orthorhombic BiSn3 (Immm) / r2SCAN+rVV10 / interband ε2 (0.5 eV) 143 / interband ε2 (0.75 eV) 56 / interband ε2 (1 eV) 39 / interband ε2 (1.25 eV) 59 / interband ε2 (1.5 eV) 32 / interband ε2 (2 eV) 18
orthorhombic IrNiCa2Sb2 (Ibam) / r²SCAN / net moment 0.00 μB/atom
MgMn2(BO3)2 (R3) / r2SCAN+U / Curie temperature 33 K / mean field temperature 56 K / Curie Weiss temperature -80 K / magnon bandwidth 5.8 meV
orthorhombic PtPd3B (Immm) / r²SCAN / unscreened plasma energy of free electrons 5.08 eV / least unscreened plasma energy over polarisations 4.82 eV / lowest plasmon 23.35 eV / plasmonic quality −ε1/ε2 at 633 nm 0.52 / sunlight absorbed by an opaque piece 35 % / daylight through a 10 nm film 29 %
trigonal BSeF (P3m1) / r2SCAN+rVV10 / bulk modulus 37 GPa
BaAg2SeS (I4cm) / r2SCAN+rVV10 / field gradient Vzz (Se) 15.3 ×10²¹ V/m² / field gradient's asymmetry (Se) 0.68 / field gradient Vzz (S) -8.85 ×10²¹ V/m² / field gradient's asymmetry (S) 0.00 / quadrupole coupling size (S) 14.8 MHz / highest NQR line (S) 7.42 MHz
SrNb2O6 (Pbam) / r²SCAN / bulk over shear modulus 2.27 / longitudinal sound speed 6.28 km/s / transverse sound speed 3.31 km/s / mean sound speed 3.70 km/s / Debye temperature 464 K / minimum lattice thermal conductivity 1.3 W/(m K)
tetragonal Rh8Nb (I4/mmm) / r²SCAN / volume 14.1 Å³/atom
orthorhombic H2I3 (Fdd2) / r2SCAN+rVV10 / states at the Fermi level per eV per atom of its element (H 1s) 0.00 / states at the Fermi level per eV per atom of its element (I 5p) 0.80
monoclinic SrPtP2O8 (C2/m) / r²SCAN / mean Bader charge (Sr) 1.73 e / mean Bader charge (Pt) 1.83 e / mean Bader charge (P) 3.86 e / mean Bader charge (O) -1.41 e
rhombohedral Co9ZrY2 (R-3m) / r²SCAN / net moment 0.99 μB/atom
monoclinic PuNp2K3Te6 (C2/m) / r2SCAN+rVV10 / site moments (Np) 3.83 μB / site moments (Pu) 5.03 μB
BaCaGa4O8 (P-31m) / r²SCAN / energy of formation -2.46 eV/atom
hexagonal In3PdSr2 (P63/mmc) / r²SCAN / field gradient Vzz (Sr) 2.64 ×10²¹ V/m² / field gradient's asymmetry (Sr) 0.00 / quadrupole coupling size (Sr) 19.5 MHz / highest NQR line (Sr) 3.24 MHz / field gradient Vzz (Pd) -0.60 ×10²¹ V/m² / field gradient's asymmetry (Pd) 0.00
Ag2PbF6 (P-1) / r2SCAN+rVV10 / energy of formation -1.70 eV/atom
Np(SO4)2 (C2/m) / HSE / computed least direct gap 3.35 eV